{"formula": "amorphous HfO2 with 6.7 OH per nm², then modified (added HCl: 0.8 per nm²)", "case": "recoil ejection of HfCl from the surface, kick along the outward normal to the group HfCl as a whole, which has 6 Hf-O bonds to the surface and whose Hf lies 3.26 Å below the highest atom, 1.19 nm² cell at 0 K, one trajectory after a recoil of 20.41 eV, the departing fragment being the kicked atoms with any ligands that hung on them, less any that have broken away", "xc": "r²SCAN molecular dynamics", "remark": "may be off, as the trajectory didn't conserve energy well; a learned potential made the glass", "magnetic moment within the departing fragment's atomic spheres (at 328.33 fs) [μB]": 0.00}